Q: What does r2SCAN with HSE06 band edges give for interstitial H in ZnBe2S3 [Fdd2]?
A: The (1+/1-) CTL above the VBM is 2.28 eV and the (1+/1-) CTL below the CBM is 1.82 eV.

Task: estimate the HSE06 result for a missing oxygen atom (VO) in strontium pyrotantalate [Cmcm] (site 8f at 0 0.21 0.01) (remark: further charges may be stable; The perfect crystal gains by a distortion that a defect or a carrier set off in another calculation, so it is probably unstable at 0 K, and these numbers are for the undistorted form).
Answer: (2+/1+) CTL above the VBM 4.08 eV and (2+/1+) CTL below the CBM 0.35 eV

Q: What does HSE06 give for a substitutional tungsten impurity at the tantalum site (WTa) in Zn2TaN3 (zinc tantalum nitride) [Cmc21]?
A: The (1+/0) CTL above the VBM is 2.79 eV, the (1+/0) CTL below the CBM is 0.71 eV, the (0/1-) CTL above the VBM is 3.04 eV and the (0/1-) CTL below the CBM is 0.45 eV.

Task: estimate the HSE06 result for a substitutional fluorine impurity at the selenium site (FSe) in ordered BaSe0.25S0.75 [Cmmm] (remark: further charges may be stable).
Answer: (1+/0) CTL above the VBM 2.96 eV and (1+/0) CTL below the CBM 0.04 eV

Task: estimate the r2SCAN+rVV10 with HSE06 band edges result for interstitial Te in HgBeTe2 [I-42d].
Answer: (2+/1+) CTL above the VBM 0.24 eV, (2+/1+) CTL below the CBM 1.66 eV, (1+/0) CTL above the VBM 0.53 eV, (1+/0) CTL below the CBM 1.38 eV, (0/2-) CTL above the VBM 1.69 eV and (0/2-) CTL below the CBM 0.22 eV

Task: estimate the HSE06 result for a substitutional nitrogen impurity at the oxygen site (NO) in C14H11LiO4 [P-1] (site 2i at 0.47 0.93 0.12).
Answer: (0/1-) CTL above the VBM 2.16 eV and (0/1-) CTL below the CBM 2.28 eV

Q: What does r2SCAN with HSE06 band edges give for a substitutional boron impurity at the silicon site (BSi) in Al4SiO8 [C2/m]?
A: The (0/1-) CTL above the VBM is 2.21 eV and the (0/1-) CTL below the CBM is 4.42 eV.

Q: What does PBE0 give for the vacancy-sulfur pair (VO–SO) in β-gallium oxide [C2/m]?
A: The (4+/2+) CTL above the VBM is 1.50 eV and the (2+/0) CTL above the VBM is 3.38 eV.

Task: estimate the r2SCAN result for the cobalt-indium pair (Co_i–In_Si) in diamond cubic silicon [Fd-3m] (remark: at or just beyond a band edge in HSE06).
Answer: (1+/0) CTL above the VBM -0.08 eV

Q: What does HSE06 give for a substitutional niobium impurity at the titanium site (NbTi) in Ba3Ti2O7 (barium titanium oxide) [Fmm2] (remark: further charges may be stable)?
A: The (1+/0) CTL above the VBM is 3.52 eV and the (1+/0) CTL below the CBM is 0.35 eV.

Task: estimate the r2SCAN with HSE06 band edges result for a missing selenium atom (VSe) in Nb2Pd3Se8 (niobium palladium selenide) [Pbam] (site 4h at 0.07 0.38 0.5).
Answer: (1+/0) CTL above the VBM 0.32 eV and (1+/0) CTL below the CBM 0.69 eV

Task: estimate the HSE06 result for S vacancy in Cu2GaAlSe2S2 [C2].
Answer: (2+/0) CTL above the VBM 0.32 eV, (2+/0) CTL below the CBM 1.85 eV, (0/1-) CTL above the VBM 1.72 eV, (0/1-) CTL below the CBM 0.45 eV, (1-/2-) CTL above the VBM 1.85 eV and (1-/2-) CTL below the CBM 0.32 eV